First-principles data

Calculations on CrB-type CaSi with PBEsol yield a longest Ca bond length in the first coordination shell of 3.864 angstrom.